Formula & Case & Functional & Remark & Result \\
\hline
Hf substituting for Si near the interface of orthorhombic-phase Hf0.5Zr0.5O2(100) on amorphous SiO2 & a-SiO2 side, 2.1 Å from interface 2, site with 4 O nearest neighbors & HSE06 hybrid DFT & one site in one model; its depth differs with its charge; this method missed its lab check & isotropic O-17 hyperfine coupling of the atom with the most spin (charge state +4) -41.1 MHz \\
•N≡Ga3 dangling bond with an added F, near the interface of SiO2 on polar-face GaN & 1.1 Å deep in GaN, interface 2, N-face (000-1) GaN/SiO2 & HSE06 hybrid DFT & one site in one model; this method missed its lab check & isotropic O-17 hyperfine coupling of the atom with the most spin (charge state +1) -45.9 MHz \\
near-interface Ga dangling bond (three N neighbours) with an extra O, SiO2 on polar-face Al0.25Ga0.75N & 0.6 Å deep in Al0.25Ga0.75N, measured from interface 1, its cation face (0001) adjoining SiO2 & HSE06 hybrid DFT & one site in one model; the passivant also bonds to other atoms; this method missed its lab check & isotropic O-17 hyperfine coupling of the atom with the most spin (charge state 0) -31.6 MHz \\